DFT results

crystal; symmetry; functional; remark; result
VAg₂; P6/mmm, No. 191; DFT-LDA; "not the ground state; doubtful"; formation enthalpy 0.38 eV/atom
B₅N₃As₂; Imm2, No. 44; r2SCAN meta-GGA; doubtful; 589 nm refractive index 2.768